DFT results

Crystal; Space group; Case; Method; Remark; Result; experiment
trigonal MoN; P3m1, trigonal; Ti_Mo, 1 out of 18; r2SCAN meta-GGA; -; "lattice parameter a 2.861 Å; c 2.831 Å; mean dopant–neighbour distance over the 6 closest atoms 2.150 Å; relative variation of the volume per atom -0.388 %"; -
rutile SnO2; P42/mnm; -; r²SCAN0; -; theoretical bandgap energy 4.1 eV; band gap 3.5 eV (n-type electrode)
CsK2Br3; Immm; (010) surface, 3.4 Å film; PET-OMat-S (machine-learned potential); -; E_surf 0.1 J/m2; -
orthorhombic MnPd3Au2Ni6; Pmm2, orthorhombic; -; GGA-PBEsol; -; volume 13 Å³/atom; -
Ta5Mn4Fe; P4/mmm; (101) surface, 8.9 Å film; GGA-PBEsol; doubtful; "electronic density of states near the Fermi level (within about 0.2 eV) 0.772 states/eV per atom; spin polarization near the Fermi level -13.01 %; maximum site-projected spin moment 3.369 μB"; -
orthorhombic BaNiO2; Cmcm, orthorhombic; -; HSE06 hybrid DFT; -; "theoretical largest energy gap near the Fermi level 2.680 eV; theoretical gap between the highest occupied and lowest unoccupied levels 2.680 eV"; -
rhombohedral CaPS3; R-3, rhombohedral; free-standing 2D crystal, 3L; HSE06+D3; -; "nearest-neighbor distance averaged over all atoms 2.185 Å; thickness between the outermost atoms 16.64 Å; average spacing between neighboring layers 6.657 Å"; -
Hf2VS3Se3; Cm; sheet, 2 layers; r²SCAN+D3(BJ); -; net magnetization 0.1 μB per atom; -